Calculated properties

compound  space group  case  theory  remark  result
tetragonal C1 Mn3 Nb3  I4_1md  double counting: fixed, kelvin: 600  PBEsol+DMFT at 600 K with a fixed double counting, paramagnetic  -  paramagnet's gap by DMFT 0.0 eV; lasting local moment by DMFT 2.1 μB; instantaneous local moment by DMFT 2.83 μB
Cs3PbO3I  P63/m  -  DFT-r2SCAN  -  magnetic moment 0.00 μB/atom
monoclinic Bi1 Cl6 K2 Tl1  P2_1  -  DFT-HSE06  -  calculated band gap 4.81 eV
tetragonal Ge2 O6 Ti1  P4_2/mnm  -  DD-r2SCANH with spin-orbit coupling  -  calculated band gap 3.89 eV
orthorhombic Al1 K3 P2  Ibam  -  DFT-HSE06  -  calculated least direct gap 1.61 eV
UO2(OH)2·H2O  Pnc2  -  r2SCAN+rVV10  or more  electron mass in the heaviest direction 50 mₑ
orthorhombic Cs2 Hg3 Te4  Ibam  -  r2SCAN+rVV10  -  volume 38.1 Å³/atom
Fe3CrO6  R-3  -  r2SCAN+U  -  largest atomic moment 3.91 μB; magnetisation 0.23 T; lead of parallel spins over the best other order -200 meV per magnetic atom